Computed values

- L12 Pd3Cr: DFT-r2SCAN field gradient Vzz (Cr) 0.00 ×10²¹ V/m², field gradient Vzz (Pd) -3.97 ×10²¹ V/m², field gradient's asymmetry (Pd) 0.00, quadrupole coupling size (Pd) 63.3 MHz, highest NQR line (Pd) 19.0 MHz
- Al3Ta3Ti2 in Pmmm: DFT-r2SCAN width of hyperbolic range 0.00 eV, mean interband ε2 from 800 to 2500 nm 48
- Al3Te3I in Pnma: r2SCAN+rVV10 distance to the next valence band 0.00 eV
- Cs2NiPu3O12 in P-1: r2SCAN+U theoretical band gap 1.19 eV